We ran DFT-r2SCAN on a neutral vacant C site (Va$_{\mathrm{C}}$) (next to 1 Cr and 5 Ta) in Ta$_5$CrC$_6$ (P$\bar{1}$) (periodic cell with 36 atoms) and found that its average outward relaxation of the first-neighbor shell around the defect is 0.093 Å and its largest displacement of a host atom is 0.127 Å.
We ran AM05 on AlY4Cl5 (C2/m) (remark: doubtful: it includes the strain energy of another functional's geometry) and found that its E$_{form}$ is -1.59 eV per atom.
When PdSiS$_3$ (C2/m) is calculated with DFT-HSE06, the calculated largest energy gap near the Fermi level is 2.322 eV and the calculated HOMO-LUMO energy gap ΔE$_{HL}$ is 2.322 eV.
We ran GAM on a neutral Cd vacancy (site 2 of 2) in MgCd2Hg2S5 (Imm2) (30-atom cell, from the pure elements) (remark: doubtful: it includes the strain energy of another functional's geometry) and found that its defect formation enthalpy ΔH$_f$ is 3.77 eV.